First-principles data

According to DFT (PBEsol), a freestanding sheet of Bi$_2$InSbTe$_6$ has a lattice parameter a of 4.291 Å, a b-axis lattice constant of 7.371 Å and a thickness d from the bottommost to the topmost atom of 7.403 Å. At the DFT (r2SCAN) level, a (110) slab of chalcopyrite CdGeAs$_2$ (6.4 Å thin film) shows an ionization potential (IP) of 5.35 eV. At the DFT (PBE) level, a (0001) surface slab of ScHf$_3$ (approximately 10 Å thick, with Zr on the outermost Hf sites) shows a mean nearest-neighbour (NN) spacing of 3.009 Å, a thickness d from the bottommost to the topmost atom of 7.744 Å and a minimum distance d$_{min}$ from a substitution site to any atom in the rest of the slab of 2.984 Å. At the PET-OMAD-S (machine-learned potential) level, Sr substituting for Ba in BaFe2PAs (space group I4mm) (1 in 5) shows a ΔE$_{sub}$ of 0.10 eV. According to DFT (PBEsol), a (110) surface slab of InP (approximately 8 Å thick) has an electron affinity χ of 4.09 eV. At the SCAN level, Mg5Ag2Zn5 (space group Pm) shows a mean density of states in a window of roughly ±0.4 eV centred on E$_F$ of 0.297 states/eV per atom. According to revPBE+D3(BJ), a sheet of Bi2Sb2TeSe5 has a calculated energy band gap of 0.67 eV. According to PBE+D3(BJ), the (110) surface of B2 AuMg (space group Pm-3m) (18.4 Å film) (remark: doubtful: it includes the strain energy of another functional's geometry) has a surface energy of 1.31 J m⁻². According to PET-OMat-S (machine-learned potential), a (100) slab of PdNiGeSi (space group Pmn2$_1$) (5.2 Å thin film) has a surface energy of 1.17 J m⁻². At the MACE-MPA-0 (machine-learned potential) level, RhPtO4 (space group Cmmm) shows a volume of 11.1 Å^3/atom. According to DFT (PBEsol), a (010) slab of MnP-type PtSi (3.6 Å thin film) has an E$_{vac}$ − E$_F$ of 5.06 eV. Experimentally, PtSi (Pnma) has a work function of 5.4 eV (300 K). According to WC, the (001) surface of Ni3Ga4 (space group C2/m) (9.3 Å film) (remark: doubtful: it includes the strain energy of another functional's geometry) has a surface energy of 1.31 J m⁻². At the DFT-LDA level, Sn substituting for P (site 4 of 6) in InGaP2 (space group Pm) (1 in 12) (remark: doubtful: it includes the strain energy of another functional's geometry) shows a ΔE$_{sub}$ of 1.77 eV. According to r2SCAN+rVV10, S substituting for Se (next to 1 Pt and 2 Ti) in TiPtSe2Te2 (space group Pm) (1 in 8) (remark: doubtful: it includes the strain energy of another functional's geometry) has a ΔE$_{sub}$ of -0.31 eV. At the HSE06@PBE level, a (111) slab of antifluorite Li$_2$O (16.0 Å thin film) shows a calculated minimum direct band gap of 4.317 eV. At the DFT (PBE) level, a (11-20) slab of InAl$_4$P$_2$As$_3$ (space group R3m) (4.0 Å thin film) (remark: doubtful: it includes the strain energy of another functional's geometry) shows a surface energy of 0.55 J m⁻². According to PET-OMAD-S (machine-learned potential), a (110) slab of fluorite-type AuIn$_2$ (9.5 Å thin film) has a surface energy of 0.69 J m⁻². At the DFT (PBE) level, a (11-20) slab of Si$_2$CGe (space group R3m) (5.3 Å thin film) shows an E$_{vac}$ − E$_F$ of 4.98 eV. According to HSE06@PBE, ordered Mg$_{0.25}$Cd$_{0.75}$S (space group P2$_1$/m) has a calculated energy band gap of 1.50 eV. According to DFT (PBE), ZrTiSi2O8 (space group P1) has a calculated energy band gap of 4.11 eV. At the DFT (PBE) level, As substituting for Si (site 2 of 5) in Ge7Si5 (space group P3m1) (1 in 15) shows a lattice parameter a of 4.009 Å, a lattice constant c of 19.56 Å, an average distance from the dopant site to its 4 nearest neighbors of 2.539 Å and a change in average atomic volume of 1.372 %. At the PET-OMat-S (machine-learned potential) level, a (001) slab of Ta$_2$NbSi$_6$ (space group C222) (6.6 Å thin film) shows a surface energy of 2.03 J m⁻². At the hybrid DFT (HSE06) level, ZnInAlO$_4$ (space group Imma) shows a calculated maximum gap around the Fermi energy of 3.887 eV and a calculated energy separation between the highest filled and lowest empty states of 3.887 eV. At the HSEsol level, the (100) surface of PdPtS2 (space group P2/m) (21.4 Å film) (remark: doubtful: the step to a band edge, which was taken from another method's bands, may not hold here) shows a calculated minimum direct band gap of 1.116 eV.